First-principles data

Formula	Space group	System	Functional	Remark	Fault energy [mJ/m²]
Ti	P6₃/mmc, No. 194	I1 stacking fault on (0001), 2% biaxial compressive strain in the plane	RPBE on r2SCAN geometries	not checked against measurements	156